According to r2SCAN+rVV10 with HSE06 band edges, GdScO$_{3}$(100) [Pnma] deposited on LaGaO$_{3}$(001) [Pnma] (remark: 4f levels left out) has a VBO (GdScO$_{3}$ − LaGaO$_{3}$) of 0.118 eV and a CBO (GdScO$_{3}$ − LaGaO$_{3}$) of 0.896 eV. At the r2SCAN+rVV10 with HSE06 band edges level, AlSb(110) [F-43m] deposited on ScPtSb(110) [F-43m] shows a VBO (AlSb − ScPtSb) of -1.19 eV and a CBO (AlSb − ScPtSb) of -0.417 eV. At the r2SCAN+rVV10 with HSE06 band edges level, GaAs(111)B [F-43m] deposited on GaGeTe(0001) [R-3m] shows a VBO (GaAs − GaGeTe) of 0.608 eV and a CBO (GaAs − GaGeTe) of 1.11 eV. At the r2SCAN+rVV10 with HSE06 band edges level, HgF$_{2}$(110) [Fm-3m] deposited on Al$_{2}$O$_{3}$(100) [C2/m] shows a VBO (HgF$_{2}$ − Al$_{2}$O$_{3}$) of -0.916 eV and a CBO (HgF$_{2}$ − Al$_{2}$O$_{3}$) of -5.07 eV. At the r2SCAN+rVV10 with HSE06 band edges level, Mg$_{2}$Si(111) [Fm-3m] deposited on BaS$_{3}$(101) [P-42$_{1}$m] shows a VBO (Mg$_{2}$Si − BaS$_{3}$) of 1.18 eV and a CBO (Mg$_{2}$Si − BaS$_{3}$) of -0.737 eV. According to r2SCAN+rVV10 with HSE06 band edges, AlP(100) [F-43m] deposited on AlInAs$_{2}$(001) [P-4m2] [zincblende (100)] has a VBO (AlP − AlInAs$_{2}$) of -0.434 eV and a CBO (AlP − AlInAs$_{2}$) of 0.433 eV. At the r2SCAN+rVV10 with HSE06 band edges level, Sc$_{2}$Te$_{3}$(001) [Fddd] deposited on SiO$_{2}$(01-11) [P3$_{2}$21] shows a VBO (Sc$_{2}$Te$_{3}$ − SiO$_{2}$) of 4.91 eV and a CBO (Sc$_{2}$Te$_{3}$ − SiO$_{2}$) of -2.63 eV. According to r2SCAN+rVV10 with HSE06 band edges, CdS(110) [F-43m] deposited on Bi$_{2}$OS$_{2}$(001) [P4/nmm] has a VBO (CdS − Bi$_{2}$OS$_{2}$) of -0.460 eV and a CBO (CdS − Bi$_{2}$OS$_{2}$) of 0.711 eV.